[rVV10] ordered W0.25Mo0.75Se2 (space group P-6m2): calculated band gap = 0.79 eV
[PBEsol] rutile germania, at 2.5 GPa: calculated band gap = 1.69 eV; vs measured: GeO2 (rutile, P42/mnm) at ambient pressure: band gap = 4.68 eV